According to hybrid DFT (HSE06), HgBe3Se3Te in P3m1 has a calculated Eg of 0.00 eV.